First-principles data

Q: What does r2SCAN give for CuPS (#60)?
A: The formation energy per atom is -0.3 eV per atom.

Q: What does r2SCAN give for the HfTaSi(101̄0) surface (#189)?
A: The workfunction is 4.1 eV.

Task: estimate the r2SCAN result for Heᵢ in Ta₂PdAl₃ (#194) (remark: in a cell of 12 atoms).
Answer: binding energy of a single interstitial He atom -4.00 eV and ΔV on adding one He atom 7.9 Å3

Task: estimate the r2SCAN result for LaIr₅ (#191).
Answer: formation energy per atom -0.3 eV per atom